Calculated properties

We ran transition-state theory on ωB97M-V//PBE0-D3(BJ) on the gas-phase reaction SiH3Ph → SiH2 + C6H6 (remark: not checked against measurements) and found that its log10 of the first-order rate coefficient at the high-pressure limit, in s⁻¹, at 200 °C is -17.5, its log10 of the first-order rate coefficient at the high-pressure limit, in s⁻¹, at 300 °C is -12.0 and its log10 of the first-order rate coefficient at the high-pressure limit, in s⁻¹, at 400 °C is -8.1. We ran transition-state theory on PBE0-D3(BJ) on the gas-phase reaction Ti(NMe2)3(OEt) → Ti(NMe2)3(OH) + C2H4 (remark: not checked against measurements) and found that its log10 of the first-order rate coefficient at the high-pressure limit, in s⁻¹, at 200 °C is -16.6, its log10 of the first-order rate coefficient at the high-pressure limit, in s⁻¹, at 300 °C is -11.3 and its log10 of the first-order rate coefficient at the high-pressure limit, in s⁻¹, at 400 °C is -7.6. We ran transition-state theory on ωB97M(2)//PBE0-D3(BJ) on the gas-phase reaction SiH3(OMe) → SiH2 + MeOH (remark: not checked against measurements) and found that its log10 of the first-order rate coefficient at the high-pressure limit, in s⁻¹, at 200 °C is -22.2, its log10 of the first-order rate coefficient at the high-pressure limit, in s⁻¹, at 300 °C is -15.9 and its log10 of the first-order rate coefficient at the high-pressure limit, in s⁻¹, at 400 °C is -11.5. When the gas-phase reaction BH2(tBu) → BH3 + Me2C=CH2 is calculated with transition-state theory on r2SCAN-D4//PBE0-D3(BJ) (remark: not checked against measurements; the saddle lies below the separated products), the log10 of the first-order rate coefficient at the high-pressure limit, in s⁻¹, at 200 °C is 4.6, the log10 of the first-order rate coefficient at the high-pressure limit, in s⁻¹, at 300 °C is 6.8 and the log10 of the first-order rate coefficient at the high-pressure limit, in s⁻¹, at 400 °C is 8.0. When the gas-phase reaction Si(OMe)3(O2CH) → SiH(OMe)3 + CO2 is calculated with transition-state theory on r2SCAN-D4//PBE0-D3(BJ) (remark: not checked against measurements), the log10 of the first-order rate coefficient at the high-pressure limit, in s⁻¹, at 200 °C is -10.4, the log10 of the first-order rate coefficient at the high-pressure limit, in s⁻¹, at 300 °C is -6.3 and the log10 of the first-order rate coefficient at the high-pressure limit, in s⁻¹, at 400 °C is -3.4. When the gas-phase reaction GaMe2(NiPr2) → GaMe2(NHiPr) + propene is calculated with transition-state theory on ωB97M(2)//PBE0-D3(BJ) (remark: not checked against measurements), the log10 of the first-order rate coefficient at the high-pressure limit, in s⁻¹, at 200 °C is -17.6, the log10 of the first-order rate coefficient at the high-pressure limit, in s⁻¹, at 300 °C is -12.2 and the log10 of the first-order rate coefficient at the high-pressure limit, in s⁻¹, at 400 °C is -8.4. When the gas-phase reaction Zr(NMe2)3(NiPr2) → Zr(NHiPr)(NMe2)3 + propene is calculated with transition-state theory on ωB97M-V//PBE0-D3(BJ) (remark: not checked against measurements), the log10 of the first-order rate coefficient at the high-pressure limit, in s⁻¹, at 200 °C is -18.0, the log10 of the first-order rate coefficient at the high-pressure limit, in s⁻¹, at 300 °C is -12.5 and the log10 of the first-order rate coefficient at the high-pressure limit, in s⁻¹, at 400 °C is -8.7. We ran transition-state theory on ωB97M-V//PBE0-D3(BJ) on the gas-phase reaction SiH3(NHtBu) → SiH2 + tBuNH2 (remark: not checked against measurements) and found that its log10 of the first-order rate coefficient at the high-pressure limit, in s⁻¹, at 200 °C is -18.8, its log10 of the first-order rate coefficient at the high-pressure limit, in s⁻¹, at 300 °C is -13.2 and its log10 of the first-order rate coefficient at the high-pressure limit, in s⁻¹, at 400 °C is -9.2. When the gas-phase reaction TiCpH(NMe2)2 → TiCp(NMe2) + HNMe2 is calculated with transition-state theory on r2SCAN-D4//PBE0-D3(BJ) (remark: not checked against measurements; the saddle lies below the separated products; the program warned about an electronic state; the products need a change of spin), the log10 of the first-order rate coefficient at the high-pressure limit, in s⁻¹, at 200 °C is -5.5, the log10 of the first-order rate coefficient at the high-pressure limit, in s⁻¹, at 300 °C is -2.2 and the log10 of the first-order rate coefficient at the high-pressure limit, in s⁻¹, at 400 °C is 0.1. We ran transition-state theory on PBE0-D3(BJ)//ωB97M-V on the gas-phase reaction CrO2Et2 → CrO2HEt + C2H4 (remark: not checked against measurements) and found that its log10 of the first-order rate coefficient at the high-pressure limit, in s⁻¹, at 200 °C is -3.3, its log10 of the first-order rate coefficient at the high-pressure limit, in s⁻¹, at 300 °C is -0.4 and its log10 of the first-order rate coefficient at the high-pressure limit, in s⁻¹, at 400 °C is 1.7. We ran transition-state theory on r2SCAN-D4//PBE0-D3(BJ) on the gas-phase reaction AsH2(NCO) → AsH + HNCO (remark: not checked against measurements; the products need a change of spin) and found that its log10 of the first-order rate coefficient at the high-pressure limit, in s⁻¹, at 200 °C is -9.0, its log10 of the first-order rate coefficient at the high-pressure limit, in s⁻¹, at 300 °C is -5.0 and its log10 of the first-order rate coefficient at the high-pressure limit, in s⁻¹, at 400 °C is -2.2. We ran transition-state theory on CCSD(T)//PBE0-D3(BJ) on the gas-phase reaction Si(NMe2)3(NiPr2) → Si(NHiPr)(NMe2)3 + propene (remark: not checked against measurements) and found that its log10 of the first-order rate coefficient at the high-pressure limit, in s⁻¹, at 200 °C is -19.5, its log10 of the first-order rate coefficient at the high-pressure limit, in s⁻¹, at 300 °C is -13.8 and its log10 of the first-order rate coefficient at the high-pressure limit, in s⁻¹, at 400 °C is -9.8. We ran transition-state theory on r2SCAN-D4//PBE0-D3(BJ) on the gas-phase reaction SnH3(OSiMe3) → SnH2 + SiMe3(OH) (remark: not checked against measurements) and found that its log10 of the first-order rate coefficient at the high-pressure limit, in s⁻¹, at 200 °C is -8.0, its log10 of the first-order rate coefficient at the high-pressure limit, in s⁻¹, at 300 °C is -4.3 and its log10 of the first-order rate coefficient at the high-pressure limit, in s⁻¹, at 400 °C is -1.7. When the gas-phase reaction TaF4(OtBu) → TaF4(OH) + Me2C=CH2 is calculated with transition-state theory on ωB97M(2)//PBE0-D3(BJ) (remark: not checked against measurements), the log10 of the first-order rate coefficient at the high-pressure limit, in s⁻¹, at 200 °C is -2.2, the log10 of the first-order rate coefficient at the high-pressure limit, in s⁻¹, at 300 °C is 0.7 and the log10 of the first-order rate coefficient at the high-pressure limit, in s⁻¹, at 400 °C is 2.7. We ran transition-state theory on PBE0-D3(BJ) on the gas-phase reaction ZnH(CF3) → Zn + CHF3 (remark: not checked against measurements) and found that its log10 of the first-order rate coefficient at the high-pressure limit, in s⁻¹, at 200 °C is -20.0, its log10 of the first-order rate coefficient at the high-pressure limit, in s⁻¹, at 300 °C is -14.0 and its log10 of the first-order rate coefficient at the high-pressure limit, in s⁻¹, at 400 °C is -9.8. We ran transition-state theory on CCSD(T)//PBE0-D3(BJ) on the gas-phase reaction S(NEtMe)2 → SH(NEtMe) + MeN=CHMe (remark: not checked against measurements) and found that its log10 of the first-order rate coefficient at the high-pressure limit, in s⁻¹, at 200 °C is -28.7, its log10 of the first-order rate coefficient at the high-pressure limit, in s⁻¹, at 300 °C is -21.3 and its log10 of the first-order rate coefficient at the high-pressure limit, in s⁻¹, at 400 °C is -16.1. When the gas-phase reaction SnH3(OiPr) → SnH4 + Me2CO is calculated with transition-state theory on CCSD(T)//PBE0-D3(BJ) (remark: not checked against measurements), the log10 of the first-order rate coefficient at the high-pressure limit, in s⁻¹, at 200 °C is -10.7, the log10 of the first-order rate coefficient at the high-pressure limit, in s⁻¹, at 300 °C is -6.6 and the log10 of the first-order rate coefficient at the high-pressure limit, in s⁻¹, at 400 °C is -3.6. When the gas-phase reaction Hf(NiPr2)4 → Hf(NHiPr)(NiPr2)3 + propene is calculated with transition-state theory on PBE0-D3(BJ) (remark: not checked against measurements), the log10 of the first-order rate coefficient at the high-pressure limit, in s⁻¹, at 200 °C is -17.0, the log10 of the first-order rate coefficient at the high-pressure limit, in s⁻¹, at 300 °C is -11.8 and the log10 of the first-order rate coefficient at the high-pressure limit, in s⁻¹, at 400 °C is -8.1. When the gas-phase reaction ZrCl3(OiPr) → ZrCl3(OH) + propene is calculated with transition-state theory on ωB97M(2)//PBE0-D3(BJ) (remark: not checked against measurements), the log10 of the first-order rate coefficient at the high-pressure limit, in s⁻¹, at 200 °C is -11.3, the log10 of the first-order rate coefficient at the high-pressure limit, in s⁻¹, at 300 °C is -6.9 and the log10 of the first-order rate coefficient at the high-pressure limit, in s⁻¹, at 400 °C is -3.8. When the gas-phase reaction Pb(NEt2)2 → Pb(NHEt)(NEt2) + C2H4 is calculated with transition-state theory on CCSD(T)//PBE0-D3(BJ) (remark: not checked against measurements), the log10 of the first-order rate coefficient at the high-pressure limit, in s⁻¹, at 200 °C is -13.1, the log10 of the first-order rate coefficient at the high-pressure limit, in s⁻¹, at 300 °C is -8.5 and the log10 of the first-order rate coefficient at the high-pressure limit, in s⁻¹, at 400 °C is -5.2. When the gas-phase reaction ZrCl3(NEtMe) → ZrHCl3 + MeN=CHMe is calculated with transition-state theory on ωB97M-V//PBE0-D3(BJ) (remark: not checked against measurements; the saddle lies below the separated products), the log10 of the first-order rate coefficient at the high-pressure limit, in s⁻¹, at 200 °C is -5.8, the log10 of the first-order rate coefficient at the high-pressure limit, in s⁻¹, at 300 °C is -2.5 and the log10 of the first-order rate coefficient at the high-pressure limit, in s⁻¹, at 400 °C is -0.1. We ran transition-state theory on ωB97M(2)//PBE0-D3(BJ) on the gas-phase reaction Si(NiPr2)(OMe)3 → SiH(OMe)3 + iPrN=CMe2 (remark: not checked against measurements) and found that its log10 of the first-order rate coefficient at the high-pressure limit, in s⁻¹, at 200 °C is -19.7, its log10 of the first-order rate coefficient at the high-pressure limit, in s⁻¹, at 300 °C is -14.0 and its log10 of the first-order rate coefficient at the high-pressure limit, in s⁻¹, at 400 °C is -10.0. We ran transition-state theory on r2SCAN-D4//PBE0-D3(BJ) on the gas-phase reaction TaH(OEt)4 → Ta(OEt)3 + EtOH (remark: not checked against measurements; the saddle lies below the separated products) and found that its log10 of the first-order rate coefficient at the high-pressure limit, in s⁻¹, at 200 °C is -12.4, its log10 of the first-order rate coefficient at the high-pressure limit, in s⁻¹, at 300 °C is -7.9 and its log10 of the first-order rate coefficient at the high-pressure limit, in s⁻¹, at 400 °C is -4.7. We ran transition-state theory on ωB97M(2)//PBE0-D3(BJ) on the gas-phase reaction Sb(OEt)3 → SbH(OEt)2 + MeCHO (remark: not checked against measurements) and found that its log10 of the first-order rate coefficient at the high-pressure limit, in s⁻¹, at 200 °C is -8.2, its log10 of the first-order rate coefficient at the high-pressure limit, in s⁻¹, at 300 °C is -4.5 and its log10 of the first-order rate coefficient at the high-pressure limit, in s⁻¹, at 400 °C is -1.9. When the gas-phase reaction Pb(OiPr)4 → PbH(OiPr)3 + Me2CO is calculated with transition-state theory on ωB97M(2)//PBE0-D3(BJ) (remark: not checked against measurements), the log10 of the first-order rate coefficient at the high-pressure limit, in s⁻¹, at 200 °C is -5.4, the log10 of the first-order rate coefficient at the high-pressure limit, in s⁻¹, at 300 °C is -1.9 and the log10 of the first-order rate coefficient at the high-pressure limit, in s⁻¹, at 400 °C is 0.6. When the gas-phase reaction TiCp2(OiPr)2 → TiCp2H(OiPr) + Me2CO is calculated with transition-state theory on ωB97M-V//PBE0-D3(BJ) (remark: not checked against measurements), the log10 of the first-order rate coefficient at the high-pressure limit, in s⁻¹, at 200 °C is -10.4, the log10 of the first-order rate coefficient at the high-pressure limit, in s⁻¹, at 300 °C is -6.3 and the log10 of the first-order rate coefficient at the high-pressure limit, in s⁻¹, at 400 °C is -3.5. When the gas-phase reaction Pb(OEt)4 → PbH(OEt)3 + MeCHO is calculated with transition-state theory on r2SCAN-D4//PBE0-D3(BJ) (remark: not checked against measurements), the log10 of the first-order rate coefficient at the high-pressure limit, in s⁻¹, at 200 °C is -4.4, the log10 of the first-order rate coefficient at the high-pressure limit, in s⁻¹, at 300 °C is -1.3 and the log10 of the first-order rate coefficient at the high-pressure limit, in s⁻¹, at 400 °C is 0.9. When the gas-phase reaction GaH2Et → GaH + C2H6 is calculated with transition-state theory on PBE0-D3(BJ) (remark: not checked against measurements), the log10 of the first-order rate coefficient at the high-pressure limit, in s⁻¹, at 200 °C is -11.5, the log10 of the first-order rate coefficient at the high-pressure limit, in s⁻¹, at 300 °C is -7.2 and the log10 of the first-order rate coefficient at the high-pressure limit, in s⁻¹, at 400 °C is -4.2. We ran transition-state theory on ωB97M-V//PBE0-D3(BJ) on the gas-phase reaction Sb(NMe2)3 → SbH(NMe2)2 + MeN=CH2 (remark: not checked against measurements) and found that its log10 of the first-order rate coefficient at the high-pressure limit, in s⁻¹, at 200 °C is -15.0, its log10 of the first-order rate coefficient at the high-pressure limit, in s⁻¹, at 300 °C is -10.0 and its log10 of the first-order rate coefficient at the high-pressure limit, in s⁻¹, at 400 °C is -6.5. We ran transition-state theory on CCSD(T)//PBE0-D3(BJ) on the gas-phase reaction ZnMeEt → ZnHMe + C2H4 (remark: not checked against measurements) and found that its log10 of the first-order rate coefficient at the high-pressure limit, in s⁻¹, at 200 °C is -8.5, its log10 of the first-order rate coefficient at the high-pressure limit, in s⁻¹, at 300 °C is -4.7 and its log10 of the first-order rate coefficient at the high-pressure limit, in s⁻¹, at 400 °C is -2.0. When the gas-phase reaction TeH(OEt) → Te + EtOH is calculated with transition-state theory on ωB97M(2)//PBE0-D3(BJ) (remark: not checked against measurements; the products need a change of spin), the log10 of the first-order rate coefficient at the high-pressure limit, in s⁻¹, at 200 °C is -4.7, the log10 of the first-order rate coefficient at the high-pressure limit, in s⁻¹, at 300 °C is -1.6 and the log10 of the first-order rate coefficient at the high-pressure limit, in s⁻¹, at 400 °C is 0.6. When the gas-phase reaction Sn(NEt2)2 → Sn(NHEt)(NEt2) + C2H4 is calculated with transition-state theory on r2SCAN-D4//PBE0-D3(BJ) (remark: not checked against measurements), the log10 of the first-order rate coefficient at the high-pressure limit, in s⁻¹, at 200 °C is -13.5, the log10 of the first-order rate coefficient at the high-pressure limit, in s⁻¹, at 300 °C is -8.8 and the log10 of the first-order rate coefficient at the high-pressure limit, in s⁻¹, at 400 °C is -5.5.